bcc W Σ3 (111)[1-10] symmetric tilt grain boundary containing Mg solute, one solute atom per 0.70 nm²; r²SCAN (remark: not checked against measurements); E(solute at its most stable site on either fracture surface) − E(solute on a substitutional site in bulk W): -2.35 eV